Simulation summary

At the PBEsol level, RuPtAgAl (space group F$\bar{4}$3m, no. 216) shows a density of states within about 0.2 eV of the Fermi energy of 0.925 states/eV per atom, a ⟨v$_F$⟩ of 3.341 10⁵ m/s, an arithmetic mean of the Voigt and Reuss shear moduli of 55.79 GPa, an isotropic Young's modulus in the Voigt–Reuss–Hill (VRH) scheme of 153.6 GPa, a c$_{11}$ of 240.3 GPa and a c$_{12}$ of 189.6 GPa.

At the PBEsol level, antifluorite dirubidium telluride (space group Fm$\bar{3}$m, no. 225) shows a volume of 50.1 A^3/atom.

At the r²SCAN level, RuRh (space group P4/mmm, no. 123) shows a density of states within about 0.4 eV of the Fermi energy of 1.067 states/eV per atom.

At the LDA level, CsCl-type rhodium aluminide (pressure: 1.5 GPa) shows a volume of 12.8 A^3/atom.

According to PET-OMat-S (machine-learned potential), Nb$_3$CN (space group R3m, no. 160) has a volume of 13.0 A^3/atom.

According to PBEsol, SnSi$_5$ (space group I$\bar{4}$m2, no. 119) has a mass density of 3.240 g/cm³, a ⟨d$_{NN}$⟩ of 2.404 Å, a length of lattice vector a of 3.966 Å, a cell parameter along the c axis of 16.89 Å and a mean distance between the tin site and the 4 closest atoms of 2.545 Å.

According to SCC-DFTB (tight binding), Ag (space group Im-3m) has a density of states within about 0.2 eV of the Fermi energy of 0.349 states/eV per atom, a ⟨v$_F$⟩ of 11.52 10⁵ m/s and an E − E$_{fcc}$ of 9.73 meV per atom.

According to PBEsol, TaWGe (space group P3m1, no. 156) has a lowest zone-centre optic mode frequency (negative when imaginary) of 66.21 cm⁻¹.